DFT results

gaseous W(C2H4)(CO)5 was studied in PBE0-D3(BJ), where its shortest W-C distance, centre to ligand equals 2.001 Å, its longest center-to-ligand W-C distance equals 2.394 Å, its intrinsic atomic orbital partial charge on the central tungsten equals 0.28 e and its Bader partial charge on the W centre equals 1.52 e.

gaseous W(tBu)F5⁺ (doublet, in loosely held pieces, cation of: (tert-butyl)pentafluorotungsten) was studied in ωB97X-D3(BJ), where its shortest W–C distance equals 3.982 Å and its shortest W–F distance equals 1.810 Å.